Simulation summary

Compound & Method & Minimum atom–atom distance between film and substrate [Å] & Interface dipole Δ [eV] \\
\hline
R32 Ni3Se2(10-11) on Amm2 La4O4Se3(100) & r2SCAN+rVV10 & 2.02 & 1.36 \\
TbZn(110) grown on InGaP$_2$(100) [zincblende (110)] & r2SCAN+rVV10 & 2.69 & -0.53 \\